{"formula": "AlCrO4", "sg": "Cmmm", "xc": "r2SCAN+U", "worst-axis resistivity scaling figure of merit ρ0 × λ [×10⁻¹⁶ Ω m²]": 95.2, "transport spin polarisation [%]": 100}
{"formula": "La3Ag3Ga", "sg": "No. 12", "xc": "r²SCAN", "magnetisation μ0M [T]": 0.027, "spin polarisation at the Fermi level [%]": 0.0}
{"formula": "RbLiSeO4", "sg": "No. 173", "xc": "r²SCAN", "bulk modulus K [GPa]": 34}
{"formula": "Hf2VNi", "sg": "No. 123", "xc": "r²SCAN", "cell volume per atom [Å³ per atom]": 17}
{"formula": "GaCrAsO6", "sg": "No. 102", "xc": "HSE", "calculated minimum vertical gap between the valence and conduction bands [eV]": 1.92}
{"formula": "Hf5In4Al", "sg": "No. 123", "xc": "r²SCAN", "principal EFG component Vzz at the Al site [×10²¹ V/m²]": -2.79, "EFG asymmetry parameter η at the Al site": 0.00, "Al quadrupolar coupling constant CQ (absolute value) [MHz]": 9.89, "highest nuclear quadrupole resonance frequency of aluminum [MHz]": 2.97}
{"formula": "Ag3Sn2Ge3P6", "sg": "No. 217", "xc": "r2SCAN + spin-orbit coupling", "valence-band spin splitting Δv [meV]": 3, "spin-orbit-induced spin splitting in the conduction band [meV]": 0.00}
{"formula": "KMgCrSe3", "sg": "P21/m", "xc": "r2SCAN+rVV10", "site-resolved magnetic moment (Cr) [Bohr magnetons]": 2.97}